Simulation summary

With r²SCAN + dilute-defect thermodynamics, we obtain for Al3Nb (niobium trialuminide) (space group I4/mmm) (Nb-rich by 0.2 at.%, D0_22 phase) (remark: this method missed its lab check on diffusion in compounds; a lower path may exist) an effective activation energy at 300 °C of diffusion by the Nb vacancy, formation plus migration (in the basal plane) of 7.89 eV and an effective activation energy at 300 °C of diffusion by the divacancy, formation plus migration (in the basal plane) of 7.30 eV.